Compound; Symmetry; Method; Theoretical density [g/cc]; Energy relative to the most stable decomposition products [meV atom⁻¹]; E_coh [eV atom⁻¹]
Bi2 Ca1 O6 Si1; P212121; r2SCAN meta-GGA; 6.64; 3; 5.12